Calculated properties

Formula, Symmetry, System, Method, Remark, Result
monoclinic Si6GeSn5, No. 8, shear strain of +2.25% between the [010] and [001] directions, PBEsol, -, energy relative to the unstrained cell 0.966 meV/atom; shear stress 0.501 GPa
orthorhombic Ag3Cu3Sn2, No. 25, biaxially strained by -1.5% in the (100) plane, PBEsol, doubtful, energy relative to the unstrained cell 3.058 meV/atom
orthorhombic ordered WS0.5Se1.5, No. 31, biaxially strained by -0.75% in the (001) plane, MACE-MPA-0+D3(BJ) (machine-learned potential), -, "energy relative to the unstrained cell 1.654 meV/atom; mean in-plane stress, positive in tension -1.770 GPa"
alpha-quartz SiO2, -, biaxially strained by -2% in the (0001) plane, PET-OMAD-S+D3(BJ) (machine-learned potential), -, "energy relative to the unstrained cell 2.623 meV/atom; mean in-plane stress, positive in tension -1.781 GPa"
V5B2Si, I4/mcm, "+2% uniaxial strain along [110], other dimensions held", PET-OMAD-S (machine-learned potential), -, "energy relative to the unstrained cell 5.612 meV/atom; uniaxial stress, positive in tension 8.087 GPa"
orthorhombic Pd5NiGe3, No. 38, "+3.6% [010] uniaxial strain, lateral dimensions fixed", MACE-MPA-0 (machine-learned potential), -, "energy relative to the unstrained cell 12.01 meV/atom; uniaxial stress, positive in tension 6.736 GPa"
C15 NbCo2, Fd-3m, +1% biaxial strain in the (001) plane, PET-MAD-S 1.6 (machine-learned potential), -, "energy relative to the unstrained cell 2.378 meV/atom; mean in-plane stress, positive in tension 3.064 GPa"
trigonal SnGeSSe3, No. 156, biaxially strained by -0.8% in the (0001) plane, r2SCAN+D3(BJ), -, "energy relative to the unstrained cell 1.597 meV/atom; mean in-plane stress, positive in tension -1.276 GPa"
Sb2SeTe2, -, "ultrathin sheet, strained +1.6% along both in-plane axes", PET-MAD-S 1.6 (machine-learned potential), -, "energy relative to the unstrained cell 3.655 meV/atom; mean in-plane stress, positive in tension 1.145 N/m"
tetragonal Sr2TiSnO6, No. 87, biaxially strained by -2.4% in the (001) plane, optB88-vdW, -, "energy relative to the unstrained cell 13.19 meV/atom; mean in-plane stress, positive in tension -6.992 GPa"
orthorhombic ZrSi2O6, No. 21, "(001) in-plane biaxial strain of +2.4%, no out-of-plane cell relaxation", rigid-ion Morse (force field), -, "energy relative to the unstrained cell 13.86 meV/atom; mean in-plane stress, positive in tension 5.055 GPa"
Pt3NiGeSi3, Pm, +1.5% shear strain between [001] and [010], MACE-MPA-0 (machine-learned potential), -, energy relative to the unstrained cell 0.655 meV/atom; shear stress 0.935 GPa
orthorhombic Li2TaNbO6, No. 25, shear strain of +3.6% between the [010] and [001] directions, PBE, -, energy relative to the unstrained cell 2.020 meV/atom; shear stress 1.403 GPa
trigonal Ga3NAs2, No. 156, +0.5% uniaxial deformation along [0001], MACE-MPA-0 (machine-learned potential), -, "energy relative to the unstrained cell 0.180 meV/atom; uniaxial stress, positive in tension 0.581 GPa"
trigonal ordered W0.5Mo0.5N, No. 164, shear strain of +1.8% between the [0001] and [11-20] directions, PET-OMat-S (machine-learned potential), -, energy relative to the unstrained cell 3.013 meV/atom; shear stress 5.162 GPa
tetragonal ScInSe3, No. 119, "(001) in-plane biaxial strain of +3%, no out-of-plane cell relaxation", PET-OMAD-S (machine-learned potential), -, "energy relative to the unstrained cell 17.54 meV/atom; mean in-plane stress, positive in tension 3.360 GPa"
tetragonal Li4ZrTiSi2O10, No. 99, biaxially strained by -1.2% in the (001) plane, rigid-ion Morse (force field), doubtful: it relaxed to a cell whose proportions differ from the given one's by over 8%, "energy relative to the unstrained cell 3.250 meV/atom; mean in-plane stress, positive in tension -4.244 GPa"
rhombohedral Fe5Ni, No. 166, biaxially strained by +1.6% in the (11-20) plane, MEAM (force field), -, "energy relative to the unstrained cell 2.357 meV/atom; mean in-plane stress, positive in tension 1.466 GPa"
trigonal WSSe, No. 164, -0.75% uniaxial deformation along [11-20], GFN1-xTB (tight binding), -, "energy relative to the unstrained cell 0.607 meV/atom; uniaxial stress, positive in tension -1.454 GPa"
cubic TmYAg2, No. 225, biaxially strained by +0.75% in the (111) plane, MACE-MPA-0 (machine-learned potential), -, "energy relative to the unstrained cell 1.024 meV/atom; mean in-plane stress, positive in tension 0.914 GPa"
orthorhombic CoNiGe2, No. 26, biaxially strained by -2% in the (100) plane, r2SCAN, -, "energy relative to the unstrained cell 7.437 meV/atom; mean in-plane stress, positive in tension -4.822 GPa"
monoclinic Mg4Zn3O7, No. 8, -1.5% uniaxial deformation along [001], PBEsol, -, "energy relative to the unstrained cell 1.974 meV/atom; uniaxial stress, positive in tension -4.236 GPa"
tetragonal Ba2SnTiO6, No. 123, "(001) in-plane biaxial strain of +4.5%, no out-of-plane cell relaxation", PET-OMat-S (machine-learned potential), -, "energy relative to the unstrained cell 53.22 meV/atom; mean in-plane stress, positive in tension 12.09 GPa"
Al2CS, P3m1, "-2.4% biaxial strain in the (11-20) plane, other dimensions held", MACE-MPA-0 (machine-learned potential), -, "energy relative to the unstrained cell 14.15 meV/atom; mean in-plane stress, positive in tension -6.310 GPa"